Calculated properties

CoNbRbSe<sub>3</sub> (P2<sub>1</sub>/m, monoclinic); r²SCAN; volume per atom 25 Å3/atom